Calculated properties

Task: estimate the r2SCAN result for cubic SnCo4Sc (#216).
Answer: net magnetization 1.2 μ_B/atom

Q: What does r2SCAN+U give for CaLaMnFeO6 (Pc)?
A: The manganese site moment is 2.78 Bohr magnetons and the iron site moment is 3.92 Bohr magnetons.

Q: What does r2SCAN give for orthorhombic AuPd (#51)?
A: The Fermi-level DOS including spin-orbit effects is 0.58 per eV per atom.

Task: estimate the r2SCAN result for Sr2RhIr3Sn4 (P-4m2).
Answer: perceptual lightness L* 79, a* value 0.00, colour coordinate b* 6 and chroma (C*ab) 6